First-principles data

Calculations on Pb$_{4}$HgSeTe$_{4}$ (space group R3m) with revTPSS yield a volume of 31.8 Å³/atom. With PBE, we obtain for cubic SrSnO3 (space group Pm-3m) (remark: without LO-TO splitting) a top optical phonon of 655 cm-1. With PW91, we obtain for a sheet of Ge2P2Te (remark: doubtful) a density of states within about 0.2 eV of the Fermi level of 0.385 states/eV per atom. When unstrained TiO2 (rutile, P42/mnm) is measured, the smallest direct gap is 3.2 eV. Calculations on rutile (TiO$_{2}$) ((001) biaxial strain, ε = +0.5%) with HSE06 yield a theoretical smallest direct gap of 3.388 eV.